## ScZr6N8 [Fm-3m]
r2SCAN results
shear modulus G: 169 GPa
Young's modulus E: 411 GPa

## Gd3Co4Ge4 [I-43m, no. 217]
r2SCAN results
shear modulus G: 53 GPa
Young's modulus E: 137 GPa

## LiSc3Se4 [I4/mmm, no. 139]
r2SCAN+rVV10 results
shear modulus G: 51 GPa
Young's modulus E: 126 GPa

## HgCd2Te3 [Cc, no. 9]
r2SCAN results
shear modulus G: 14 GPa
Young's modulus E: 38 GPa

## Sr2SnO4 [Pbam, no. 55]
r2SCAN+rVV10 results
shear modulus G: 59 GPa
Young's modulus E: 151 GPa

## Te2Se [P6_3mc, no. 186]
r2SCAN+D4 results
shear modulus G: 13 GPa
Young's modulus E: 34 GPa

## hexagonal La2O2S
r2SCAN results
shear modulus G: 53 GPa
Young's modulus E: 135 GPa

## Sr3Ge2O7 [P-1]
r2SCAN+rVV10 results
shear modulus G: 22 GPa
Young's modulus E: 58 GPa

## Zr5Sn3C [P63/mcm]
r2SCAN results
shear modulus G: 76 GPa
Young's modulus E: 189 GPa

## Nb5V2 [I4/mmm, no. 139]
PBEsol results
shear modulus G: 23 GPa
Young's modulus E: 66 GPa

## Y2NiBi4 [P-4m2, no. 115]
r2SCAN+rVV10 results
shear modulus G: 31 GPa
Young's modulus E: 82 GPa

## TiAuAl [P6_3/mmc, no. 194]
r2SCAN results
shear modulus G: 63 GPa
Young's modulus E: 164 GPa

## Sr3Pt [P6_322, no. 182]
r2SCAN results
shear modulus G: 12 GPa
Young's modulus E: 30 GPa

## La2Mn2Si2N [C2/m, no. 12]
r2SCAN results
shear modulus G: 61 GPa
Young's modulus E: 148 GPa

## Ru2Si [Pnma, no. 62]
r2SCAN results
shear modulus G: 111 GPa
Young's modulus E: 294 GPa

## Rb2CaF4 [I4/mmm, no. 139]
r2SCAN results
shear modulus G: 19 GPa
Young's modulus E: 50 GPa

## Cu7Si [Fm-3m, no. 225]
r2SCAN results
shear modulus G: 56 GPa
Young's modulus E: 151 GPa

## Mo3Cr22Ni50 [P1]
r2SCAN results
shear modulus G: 100 GPa
Young's modulus E: 256 GPa

## InGaO3 [Ibca, no. 73]
r2SCAN results
shear modulus G: 74 GPa
Young's modulus E: 197 GPa

## CaPtSb [F-43m, no. 216]
r2SCAN+rVV10 results
shear modulus G: 28 GPa
Young's modulus E: 76 GPa

## Hg19As10Br18 [P-1, no. 2]
r2SCAN+rVV10 results
shear modulus G: 12 GPa
Young's modulus E: 33 GPa

## MgBeSn2As4 [I-4, no. 82]
r2SCAN+rVV10 results
shear modulus G: 33 GPa
Young's modulus E: 84 GPa

## Co2P-type MnFeP
r2SCAN results
shear modulus G: 109 GPa
Young's modulus E: 273 GPa

## ZrSnTe4 [Cmc2_1, no. 36]
r2SCAN results
shear modulus G: 13 GPa
Young's modulus E: 31 GPa

## RhPd15B8 [Cm]
r2SCAN results
shear modulus G: 50 GPa
Young's modulus E: 139 GPa

## Sc4HfN4 [I4/m]
LDA results
shear modulus G: 136 GPa
Young's modulus E: 331 GPa

## Dy2FeAsO7 [Imma]
r2SCAN+U results
shear modulus G: 111 GPa
Young's modulus E: 282 GPa

## Os2Si [Pnma, no. 62]
r2SCAN results
shear modulus G: 146 GPa
Young's modulus E: 381 GPa

## Fe2Ni3 [C2/m, no. 12]
r2SCAN results
shear modulus G: 74 GPa
Young's modulus E: 198 GPa

## CeIrSi3 [I4mm, no. 107]
r2SCAN results
shear modulus G: 71 GPa
Young's modulus E: 180 GPa

## AgCd2GaTe2S2 [Fmm2, no. 42]
r2SCAN+rVV10 results
shear modulus G: 15 GPa
Young's modulus E: 41 GPa

## Sc2IrCd [Pmmm, no. 47]
r2SCAN results
shear modulus G: 38 GPa
Young's modulus E: 102 GPa